DFT results

a free-standing (0001) film of 6 cation layers cut from wurtzite (P63mc) AlN, 2×2 cell, with 3 × (NH2⁻ added on the positive face and H⁺ added on the negative face) per 33 Å² cell | r2SCAN on r2SCAN+rVV10 geometries (remark: not checked against measurements; the bare film is only metastable) | reaction energy relative to the bare film per pair of charges added to the surfaces, with uptake of NH3 (negative if favorable) -4.512 eV
a free-standing (001) film of 6 cation layers cut from tetragonal (P42/nmc) Hf0.5Zr0.5O2, indexed on a 3.6 × 3.6 × 5.2 Å cell, Hf and Zr in alternate planes, with 2 × (O replaced by 2 F) on each face per 26 Å² cell | one-shot HSE06 on r2SCAN+rVV10 orbitals and geometries (remark: not checked against measurements; the bare film is only metastable; it may have no barrier to the lower form; only metastable) | ΔE per O → 2 F exchange vs. the bare slab (HF in, H2O out, negative if favorable) -1.703 eV | ionisation energy minus that of the adsorbate-free film (taken from the bulk valence band edge, mean of both sides) 0.50 eV